Simulation summary

At the binary-encounter-Bethe (BEB) theory on Hartree-Fock orbitals with an ωB97M-V threshold level, gaseous GeH2Ph (name: dihydrido(phenyl)germanium) (remark: this method missed its lab check) shows a maximum total ionisation cross section by electron impact of 16.6 Å².
According to binary-encounter-Bethe (BEB) theory on G0W0 levels//ωB97X-D3(BJ), gaseous SbMe2(NCO) (name: (isocyanato)dimethylantimony) (remark: this method missed its lab check) has a maximum total ionisation cross section by electron impact of 15.5 Å².
At the binary-encounter-Bethe (BEB) theory on G0W0 levels//ωB97X-D3(BJ) level, gaseous BiF5 (name: bismuth pentafluoride) (remark: this method missed its lab check) shows a maximum total ionisation cross section by electron impact of 9.17 Å².
At the binary-encounter-Bethe (BEB) theory on G0W0 levels//ωB97X-D3(BJ) level, gaseous SnH2(C2H4) (name: (ethylene)dihydridotin) (remark: this method missed its lab check) shows a maximum total ionisation cross section by electron impact of 11.5 Å².
At the binary-encounter-Bethe (BEB) theory on G0W0 levels//ωB97X-D3(BJ) level, gaseous Ru(C2H4)(CO) (name: carbonyl(ethylene)ruthenium) (remark: not checked against measurements; a ground state's spin is unsure) shows a maximum total ionisation cross section by electron impact of 17.1 Å² and an electron ionization (EI) cross-section peak energy of 72 eV.
According to binary-encounter-Bethe (BEB) theory on G0W0 levels//ωB97X-D3(BJ), gaseous WCl2 (name: tungsten dichloride) (remark: not checked against measurements; a ground state's spin is unsure) has a maximum total ionisation cross section by electron impact of 13.0 Å² and an electron ionization (EI) cross-section peak energy of 65 eV.
At the binary-encounter-Bethe (BEB) theory on Hartree-Fock orbitals with an ωB97M-V threshold level, gaseous AlMe3(PMe3) (name: trimethyl(trimethylphosphine)aluminium) (remark: this method missed its lab check) shows a maximum total ionisation cross section by electron impact of 24.8 Å².
At the binary-encounter-Bethe (BEB) theory on G0W0 levels//ωB97X-D3(BJ) level, gaseous MoO(Me-amd)2 (name: bis(N,N'-dimethylacetamidinato)oxomolybdenum) (remark: not checked against measurements) shows a maximum total ionisation cross section by electron impact of 40.2 Å² and an electron ionization (EI) cross-section peak energy of 74 eV.
According to binary-encounter-Bethe (BEB) theory on Hartree-Fock orbitals with an ωB97M-V threshold, gaseous PbI2 (name: lead diiodide) (remark: this method missed its lab check; too low, as an outer core shell is left out) has a maximum total ionisation cross section by electron impact of 15.4 Å².
At the binary-encounter-Bethe (BEB) theory on G0W0 levels//ωB97X-D3(BJ) level, gaseous RuF(OH) (name: fluoro(hydroxo)ruthenium) (remark: not checked against measurements) shows a maximum total ionisation cross section by electron impact of 9.00 Å² and an electron ionization (EI) cross-section peak energy of 91 eV.
According to binary-encounter-Bethe (BEB) theory on G0W0 levels//ωB97X-D3(BJ), gaseous [CuCl]2 (name: copper monochloride dimer) (remark: not checked against measurements) has a maximum total ionisation cross section by electron impact of 13.5 Å² and an electron ionization (EI) cross-section peak energy of 106 eV.
At the binary-encounter-Bethe (BEB) theory on Hartree-Fock orbitals with an ωB97M-V threshold level, gaseous PH(OH) (name: hydrido(hydroxo)phosphorus) (remark: this method missed its lab check) shows a maximum total ionisation cross section by electron impact of 5.62 Å².
At the binary-encounter-Bethe (BEB) theory on G0W0 levels//ωB97X-D3(BJ) level, gaseous Ni(EtCp)H (name: (ethylcyclopentadienyl)hydridonickel) (remark: not checked against measurements) shows a maximum total ionisation cross section by electron impact of 20.7 Å² and an electron ionization (EI) cross-section peak energy of 82 eV.